{"compound": "amorphous Ga-Zn-O with Ga:Zn = 1:2", "system": "Zn atom (bonded to 3 O at 1.84 to 1.99 Å), defect-free quenched configuration #6", "method": "r2SCAN with semicore states", "remark": "such values missed their lab check; a learned potential made the glass", "quadrupole coupling C_Q of ⁶⁷Zn [MHz]": 46.1}
{"compound": "amorphous Ga-Zn-O with Ga:Zn = 1:5", "system": "Zn atom (neighbours O at 1.92, 2.05 and 2.12 Å; H at 1.63 Å; nearest metal Zn at 2.95 Å; 1.63 Å from the defect) at an O vacancy holding one H (charge +1; as H on metal; the missing O was bonded to 4 Zn; nearest metals Zn at 1.8 Å, Zn at 1.9 Å, Zn at 2.6 Å, Zn at 2.7 Å and Zn at 3.1 Å)", "method": "HSE06 on r2SCAN geometries", "remark": "such values missed their lab check; a learned potential made the glass", "quadrupole coupling C_Q of ⁶⁷Zn [MHz]": 23.1, "field-gradient asymmetry η": 0.78}
{"compound": "amorphous In-Zn-O with In:Zn = 1:5", "system": "Zn atom (bonded to 4 O; 1.70 Å from the defect) at an O vacancy (charge +2; the missing O was bonded to 4 Zn; nearest metals Zn at 1.7 Å, Zn at 2.4 Å, Zn at 2.7 Å, Zn at 2.9 Å and In at 3.1 Å)", "method": "LAK on r2SCAN geometries", "remark": "such values missed their lab check; a learned potential made the glass; includes a lasting rearrangement of the glass", "quadrupole coupling C_Q of ⁶⁷Zn [MHz]": 42.6}